DFT results

GaF₃ + BH₃ → GaHF₂ + BH₂F (gas-phase ligand exchange) by ωB97M-V//ωB97X-D3(BJ) (remark: not checked against measurements) => relative enthalpy ΔH of the singlet TS in step 2 of 2 at 298 K (separated reactants as zero) -100.7 kJ mol⁻¹
4H-SiC (space group P63mc), F on C's site, on the quasi-cubic site of C, net spin 1 μB at charge 0 and 0 μB at charge -1, in a metastable form at charge -1 by r2SCAN (remark: one charge would lose its carrier to a band; such values missed their lab check) => 0 K emission peak width (FWHM) for capture of a VBM hole by the -1 charge state 0.44 eV
(Ca, F) co-doped anatase TiO₂ (1 Ca_Ti + 2 F_O in 8 f.u.), minimum-energy configuration among those examined, no residual stress, sp. gr. P4̄2m by r2SCAN+rVV10 (remark: not checked against measurements) => VBM O fraction 0.92, VBM F fraction 0.05, fractional contribution of titanium to the conduction band edge 0.98
cerium-doped tetragonal-phase HfO₂ (P42/nmc), doping level 6.25% of cation sites, σ = 0, single SQS configuration, Hf₃₀Ce₂O₆₄ by r2SCAN+rVV10 (remark: not checked against measurements) => calculated bandgap energy (counting any defect levels) 2.7 eV
bare Ru(0001), reaction SiMe2(NMe2)2 → SiMe2(NMe2)* + NMe2* (SiMe2(NMe2)2 = bis(dimethylamino)dimethylsilane), 1.01 nm² cell by optB88-vdW//r2SCAN+rVV10 (remark: not checked against measurements) => reaction energy to the adsorbed products, relative to the separated reactants -1.83 eV
one W adatom on free-standing graphene with an isolated C vacancy at a biaxial tensile strain of 2% by r2SCAN+rVV10 (remark: not checked against measurements; leaving the opening costs more) => through-sheet diffusion barrier from where the atom lands 3.61 eV
clean W(110), full inhibitor layer of diethyl disulfide (bound by Et2S2 → 2 C2H5S*), lateral cell area 1.48 nm², 2.7 molecules per square nanometre by r2SCAN+rVV10 => widest opening diameter with the most weakly bound molecule removed 2.8 Å, fractional surface coverage by the molecules' van der Waals spheres 0.93, largest opening diameter 1.1 Å, mean height of the topmost atoms of the molecules above the surface 5.2 Å
Mo(110) surface with a 1/2 ML (2×1) oxygen overlayer in threefold sites, surface O atom (bonded to 3 Mo, and to Si of the adsorbate; 0.3 Å above the adsorbate-free surface's top heavy atom) beside reacted SiHCl3 (split into Cl2HSi (on O) and Cl (on Mo)), adsorption density 0.89 nm⁻² by r2SCAN on r2SCAN+rVV10 geometries (remark: other products may be lower) => ground-state partial charge on O from Bader analysis -1.45 e, QTAIM charge of O in the presence of the core hole, including the hole's charge -0.92 e
gas-phase dissociative electron capture by [GeF₄(py)] producing [GeF₄]⁻ and neutral pyridine, py: pyridine by PBE0-D3(BJ)//ωB97X-D3(BJ) (remark: not checked against measurements) => thermochemical threshold at 0 K -0.70 eV
low quartz (silicon dioxide), vacancy–aluminum defect pair (V_O–Al_Si), ground-state structure at each charge state q by r2SCAN (remark: not checked against measurements) => relaxation volume ΔV_rel of the +1 charge state, Fermi energy at the valence band edge 5.0 Å³, trace of the relaxation volume tensor for q = +1, E_F at the CBM 19.9 Å³, rate of change of the formation energy with equibiaxial tensile strain in (001), charge +1, Fermi level at the top of the valence band -15 meV/%, rate of change of the formation energy with uniaxial-stress tensile strain along [100], q = +1, Fermi energy at the valence band edge, lowest value over orientations -29 meV/%, formation energy change per unit tensile strain under [100] uniaxial stress, highest value over orientations, q = +1, E_F at the valence band maximum 8 meV/%
germanium-I, hydrogen–arsenic defect pair (Hᵢ–As_Ge), at the measured lattice, charge 0, atom: Ge with 1 H at 1.60 Å, 3 Ge at 2.42 Å and 1 As at 3.05 Å, 1.6 Å from the defect by r2SCAN ΔSCF (remark: such values missed their lab check; one k-point can split like atoms by about 0.3 eV) => ΔE_B(Ge 2p) relative to the perfect crystal -0.23 eV, initial-state Ge 2p binding-energy shift with respect to the pristine crystal -0.30 eV, screening contribution to the Ge 2p binding-energy shift with respect to the pristine crystal 0.07 eV
gaseous AlMe2(NCO), name: (isocyanato)dimethylaluminium by ωB97M-V//ωB97X-D3(BJ) => cation energy change on optimisation from the neutral molecule's geometry -0.52 eV
the aqueous cleavage of the Si-C bond of SiF-CH2 at a corner of the cage Si4(CH2)6, whose other corners bear H (a cluster model of SiC) by F⁻, 3 further explicit waters, etchant at 1 mol/L, associative path by PBE0-D3(BJ)/SMD//B3LYP-D4 (remark: this method missed its lab check) => Δ‡G at 25 °C (greatest increase from the reactants or any preceding local minimum) 169.3 kJ mol⁻¹, base-10 logarithm of the per-bond Eyring rate in s⁻¹ at 25 °C and an etchant concentration of 1 mol L⁻¹ -16.9
perovskite CaTiO3 with 1 Al for Ti and 1 Ta for Ti in 8 formula units, lowest arrangement found, stress-free, space group P-1 by r2SCAN+rVV10 (remark: not checked against measurements) => calculated bandgap energy 2.7 eV
V_N near the Al₂O₃/GaN(0001) interface, GaN (0001̄) N-face against Al₂O₃, interface 2, 6.1 Å into GaN, site bonded to 4 Ga by TASK (remark: one site in one model; shallow levels aren't counted) => thermodynamically stable charge state for E_F at the GaN valence band maximum 3 e, stable charge q at the GaN conduction-band edge Fermi level position -1 e
β-phase Si₃N₄(0001) surface carrying 6.0 fluorine atoms and 6.0 NH groups per nm² on which 0.7 nitrogen atoms per nm² have then been exchanged for 3 F apiece, removal of one surface atom as SiF4(g), 1.50 nm^2 surface supercell by HSE06//r2SCAN+rVV10 (remark: not checked against measurements; a rebuilt layer, which a real surface needn't reach; an upper bound) => E_removal (easiest site found, any ligands from the surface) 3.72 eV